Calculated properties

rVV10 gives C8H6N2O2Se4 (space group P-1) a volume of 13.1 Å³ per atom.